* hexagonal Co6 Mo1 Ti1 (space group No. 187), under biaxial strain of -1% in the (0001) plane: DFT-r2SCAN density of states within about 0.2 eV of the Fermi level 0.777 states/eV per atom, energy relative to the unstrained cell 4.098 meV/atom, mean in-plane stress, positive in tension -5.731 GPa
* Ba6AlSbP (space group P-6): DFT-HSE06 density of states within about 0.2 eV of the Fermi level 0.563 states/eV per atom
* tetragonal Ca1 Ge2 Mg2 (space group No. 139), lattice parameters set to BaMg2Ge2 values: DFT-HSE06 density of states within about 0.2 eV of the Fermi level 0.217 states/eV per atom
* trigonal C4 Mo1 Nb3 Ti2 (space group No. 156): WC density of states within about 0.2 eV of the Fermi level 0.741 states/eV per atom
* orthorhombic Mo3 Ni1 W2 (space group No. 47): WC density of states within about 0.2 eV of the Fermi level 1.052 states/eV per atom
* Hf6Ga2Ge (space group P4/mmm): DFT-r2SCAN density of states within about 0.2 eV of the Fermi level 0.973 states/eV per atom
* tetragonal Cu4 Ga2 Nb1 Sc1 (space group No. 123): rMS-RPBEl density of states within about 0.2 eV of the Fermi level 0.644 states/eV per atom
* trigonal Au1 Bi1 In2 Sn1 (space group No. 156), under biaxial strain of +3% in the (0001) plane: DFT (LDA) density of states within about 0.2 eV of the Fermi level 0.444 states/eV per atom, mean in-plane stress, positive in tension 1.836 GPa